{"compound": "wolframite-type nickel(II) molybdate", "method": "r²SCAN+U", "energy above the convex hull [meV atom⁻¹]": 0.0, "mass per unit volume [g/cm³]": 5.69}
{"compound": "InCa3P3", "space_group": "Pnma, #62", "system": "P vacancy, site 4c at 0.25 0.25 0.63", "method": "hybrid DFT (HSE06)", "remark": "further charges may be stable", "charge-state transition level (+/3+) referenced to the VBM [eV]": 0.20, "charge-state transition level (+/3+) under the CBM [eV]": 1.47, "charge-state transition level (0/+) referenced to the VBM [eV]": 1.66, "donor ionization energy (0/+) [eV]": 0.01}
{"compound": "V3AgO8 (10-1)", "space_group": "P2_1/m, #11", "system": "outermost layer half a layer of Ag, subsurface O", "method": "DFT (r2SCAN)", "half the trace of the surface stress tensor (tensile positive) [N/m]": -0.3}
{"compound": "Ca2CuZn2P3", "space_group": "P63/mmc", "system": "(11-20) surface, ending in Ca2CuZn2P3 over Ca2CuZn2P3, from the bulk band edges", "method": "DFT (r2SCAN)", "ionization energy [eV]": 3.55}